Computed values

AlIrMo in Imma
functional: HISS
near-Fermi-level density of states (DOS, window half-width ≈ 0.2 eV): 0.547 states/eV per atom

VMoSb4 in Cm
functional: TM
near-Fermi-level density of states (DOS, window half-width ≈ 0.2 eV): 0.534 states/eV per atom

Pd2Cu2Co in P3m1, at 16 GPa
functional: r²SCAN
near-Fermi-level density of states (DOS, window half-width ≈ 0.2 eV): 0.656 states/eV per atom
spin polarization P close to the Fermi level: -66.74 %
maximum atom-resolved spin moment: 2.080 μ_B

AgNi3 in Pm-3m
functional: rVV10
near-Fermi-level density of states (DOS, window half-width ≈ 0.2 eV): 1.370 states/eV per atom
mean carrier speed at the Fermi energy: 2.461 10⁵ m/s
spin polarization P close to the Fermi level: -68.97 %
Hill shear modulus: 65.23 GPa
Young's modulus (Voigt–Reuss–Hill average): 172.0 GPa
elastic constant C11: 209.7 GPa

PbGe2 in I41/amd, on the lattice of SnGe2
functional: vdW-DF-C09
near-Fermi-level density of states (DOS, window half-width ≈ 0.2 eV): 0.136 states/eV per atom

GaLaSi2 in P-3m1, on the lattice of LaAlSi2
functional: optPBE-vdW
near-Fermi-level density of states (DOS, window half-width ≈ 0.2 eV): 0.427 states/eV per atom

Ca2SrSi in P4/mmm
functional: r²SCAN
remark: doubtful
near-Fermi-level density of states (DOS, window half-width ≈ 0.2 eV): 0.771 states/eV per atom

RuV3N in Pm-3m
functional: GGA-PBEsol
near-Fermi-level density of states (DOS, window half-width ≈ 0.2 eV): 0.824 states/eV per atom
intraband plasma frequency ω_p (isotropic average): 4.737 eV
ρ_0λ averaged over transport directions: 8.299 10⁻¹⁶ Ω m²